Ta3SeBr4Cl3 in P3m1 by r2SCAN+rVV10 => calculated least direct gap 1.03 eV, calculated band gap with spin-orbit coupling 1.04 eV
V5NiPd4 in P4/mmm by r²SCAN => electrons per atom (filled shells, V 3d) 3.9, band centre from the Fermi level (filled shells, V 3d) -1.67 eV, electrons per atom (filled shells, Ni 3d) 8.8, band centre from the Fermi level (filled shells, Ni 3d) -2.40 eV, electrons per atom (filled shells, Pd 4d) 9.2, band centre from the Fermi level (filled shells, Pd 4d) -3.85 eV
Hf2Ni2Pt in P4/mbm by r²SCAN => resistivity times mean free path along worst axis 14.9 ×10⁻¹⁶ Ω m²
Sc3Mg2Ga4 in C2/m by r²SCAN => mean Bader charge (Sc) 1.31 e, mean Bader charge (Mg) 1.45 e, mean Bader charge (Ga) -1.70 e
C6H3N2SBr in P-1 by HSE06 => calculated least direct gap 3.30 eV, calculated band gap with spin-orbit coupling 3.24 eV
SrMg3Rh2 in P6/mmm by r²SCAN => colour CIELAB (L*) 77, colour CIELAB (a*) 0.00, colour CIELAB (b*) 2, colour CIELAB (C*) 2
Tl4AcNp3O12 in C2/m by r2SCAN+U => energy of formation -2.49 eV/atom
Co3U2O8 in Pnnm by r2SCAN+U shifted to the HSE06 gap => refractive index at 589 nm (along a) 2.21, refractive index at 589 nm (along b) 2.25, refractive index at 589 nm (along c) 2.13
Sc2Ni2Pt in P4/mbm by r²SCAN => calculated band gap with spin-orbit coupling 0.00 eV
SrMgCr2O8 in P-3m1 by r²SCAN => mean Bader basin volume (Sr) 17.1 Å³, mean Bader basin volume (Mg) 4.6 Å³, mean Bader basin volume (Cr) 7.1 Å³, mean Bader basin volume (O) 16.7 Å³
ordered Sr0.5Ca0.5Ag in P4/mmm by r²SCAN => reflectance (450 nm) 52 %, reflectance (550 nm) 55 %, reflectance (633 nm) 45 %, reflectance (650 nm) 46 %
CoFeS4 in P2_1/c by r²SCAN => net moment 0.17 μB/atom
Cs2TlCuBr4 in Cmcm by r2SCAN+rVV10 => mean Bader basin volume (Cs) 39.5 Å³, mean Bader basin volume (Tl) 34.6 Å³, mean Bader basin volume (Cu) 15.2 Å³, mean Bader basin volume (Br) 41.1 Å³
Na2ReF6 in P4_2/mnm by HSE06 => calculated least direct gap 5.43 eV
Y4AlSe2 in Cmcm by r2SCAN+rVV10 => elastic constant (C11) 103 GPa, elastic constant (C12) 59.5 GPa, elastic constant (C13) 40.0 GPa, elastic constant (C22) 97.1 GPa, elastic constant (C23) 55.1 GPa, elastic constant (C33) 121 GPa
TlCeS2 in R-3m by r2SCAN+rVV10 => electron mass (in the ab plane) 4.8 m_e, electron mass (along c) 6.1 m_e
ordered Rb0.5K0.5Se in P-62m by r2SCAN+SOC => valence spin splitting 0.00 meV, conduction spin splitting 0.00 meV
RbMgBrCl2 in P4/mmm by r2SCAN+rVV10 shifted to the HSE06 gap => refractive index at long wavelengths 1.72, electronic permittivity 2.97, refractive index at 589 nm 1.75, birefringence at long wavelengths 0.022, birefringence at 589 nm 0.024, Abbe number 44
Ca3Mg2Al in P4/mmm by r²SCAN => mean Bader basin volume (Ca) 17.2 Å³, mean Bader basin volume (Mg) 40.7 Å³, mean Bader basin volume (Al) 42.4 Å³
Rb2BrClF8 in Immm by r²SCAN => energy of formation -1.64 eV/atom
Ca2Au3Sb in Pmm2 by r²SCAN => volume 23.3 Å³/atom
La4Pd3Cu in Pmm2 by r²SCAN => bulk modulus 64 GPa
MgMnO(AsO4) in P2_12_12_1 by r2SCAN+U => hole mass (along b) 1.4 m_e, hole mass (along c) 1.6 m_e, hole mass (along a) 2.5 m_e
C5H8BF3N2 in P2_1/m by r2SCAN+rVV10 => nearest neighbours (C–H) 1.08 Å, nearest neighbours (C–N) 1.35 Å, nearest neighbours (B–F) 1.40 Å